Computed values

Ca3Al2P4 (space group C2/c); a search for surface states (r2SCAN); computed reach of empty surface states into the gap: 0.00 eV; computed reach of filled surface states into the gap: 0.00 eV; computed part of the gap that surface states fill: 0.00 eV
ordered Hg0.2Zn0.8Se (space group I-4); a search for surface states (r2SCAN+rVV10) (remark: may differ on a face or cut of like energy); computed reach of empty surface states into the gap: 0.00 eV; computed reach of filled surface states into the gap: 0.00 eV; computed part of the gap that surface states fill: 0.00 eV
TlSe-type thallium indium telluride; a search for surface states (r2SCAN+rVV10) (remark: may differ on a face or cut of like energy); computed reach of empty surface states into the gap: 0.00 eV; computed reach of filled surface states into the gap: 0.00 eV; computed part of the gap that surface states fill: 0.00 eV
CaZn2N2 (space group P-3m1); a search for surface states (r2SCAN) (remark: may differ on a face or cut of like energy); computed reach of empty surface states into the gap: 0.00 eV; computed reach of filled surface states into the gap: 0.06 eV; computed part of the gap that surface states fill: 0.06 eV